Calculated properties

MgGa5AlN2P5 (space group P1) (middle pair) was studied in HSE06, where its computed E_gap (HOMO-LUMO) equals 0.000 eV.
The point defect Va(F)^{0} (next to 2 Pt) in Pt2PdF9 (space group P321, trigonal) (36-site supercell) was studied in SG4 (remark: doubtful: a missing or small moment may come from starting with too little spin, or none), where its DOS within ~0.4 eV of EF equals 0.442 states/eV per atom.